{"compound": "In2CuSn2", "space_group": "C2/m", "method": "PET-OMat-S (machine-learned potential)", "E_form [eV/atom]": 0.0}
{"compound": "CoNiAl", "space_group": "P3m1", "method": "MS-B86bl", "magnetic moment [μ_B/atom]": 0.7}
{"compound": "AlFe2B2 MAB phase", "method": "TM", "remark": "doubtful: it includes the strain energy of another functional's geometry", "E_form [eV/atom]": -0.5}
{"compound": "TaRuFeIn", "space_group": "F-43m", "method": "MACE-MPA-0 (machine-learned potential)", "bulk modulus K [GPa]": 213}
{"compound": "MoW3O12", "space_group": "I4mm", "method": "evGW0@r2SCAN", "theoretical lowest direct band-gap energy E_dir [eV]": 1.209, "median ħω of optical transitions [eV]": 5.513}
{"compound": "GeH3BCl5PPb", "space_group": "P21/m", "system": "pressure: 1 GPa", "method": "r2SCAN+rVV10", "volume per atom [Å^3/atom]": 24}
{"compound": "Li2SrCrO4", "space_group": "I-42m", "method": "AM05+U", "maximum spin magnetic moment on a single atom [Bohr magnetons]": 2.005}
{"compound": "LuSiNO2", "space_group": "Imma", "method": "DFT-r2SCAN", "volume per atom [Å^3/atom]": 9}
{"compound": "Mo2TiWS8", "space_group": "Imm2", "system": "ε_[001] = +2.4%, uniaxial", "method": "rev-vdW-DF2", "volume per atom [Å^3/atom]": 18}
{"compound": "InAl4Sb2As3", "space_group": "I-4m2", "method": "SevenNet-0 (machine-learned potential)", "lowest optical phonon frequency at Γ (imaginary shown as negative) [1/cm]": 47.29}
{"compound": "Sc2MgGeO6", "space_group": "P-6m2", "method": "DFT-PBEsol", "E_form [eV/atom]": -2.8}
{"compound": "MgFe2MnN", "space_group": "P4/mmm", "system": "biaxial ε∥ = -1%, (001) plane", "method": "MACE-MPA-0 (machine-learned potential)", "strain energy [meV atom⁻¹]": 2.447, "mean in-plane stress σ∥ (positive = tensile) [GPa]": -3.549}